Formula  Symmetry  System  Method  Work function [eV]  experimental value
C40 chromium disilicide  P6222, #180  (0001) slab, without spin polarization  r2SCAN  4.17  CrSi2 (P6222): work function = 3.9 eV (approximate mid-value of reported values)
PtRh2Zr  P4/mmm, #123  (110) slab  r2SCAN  4.26  -
Fe4Si2Zr  Pnnm, #58  (021) slab  r2SCAN  4.14  -
Mg2Mo6N12V3  P-31m, #162  (11-22) slab  PBEsol  4.45  -
Al2C3OTi2  P-3m1, #164  (0001) slab  r2SCAN  5.12  -
Ti2WCo9  P-3m1  (20-21) surface  r2SCAN  5.02  -
Fe6GaTi5  Cmmm, #65  (100) slab, without spin polarization  r2SCAN  4.60  -
Al5Mo  P6322, #182  (11-22) slab  r2SCAN  4.32  -
Fe7Nb4Zr2  R-3m, #166  (20-25) slab  r2SCAN  4.08  -
Be4KP3  P-43m, #215  (310) slab  r2SCAN  4.08  -
Mn2Si2Y  I4/mmm, #139  (103) slab  r2SCAN  3.78  -
Ni4ScSi2  P42/mnm, #136  (111) slab, without spin polarization  r2SCAN  4.13  -
GaO2V  R-3m, #166  (01-15) slab  r2SCAN  3.77  -
VN  P63/mmc  (10-10) surface  r2SCAN  3.58  VN (Fm-3m): work function = 3.56 eV
CoFe2P2W  Pmn21, #31  (110) slab  r2SCAN  4.50  -
LaN2Ti  P4/nmm, #129  (103) slab  r2SCAN  2.95  -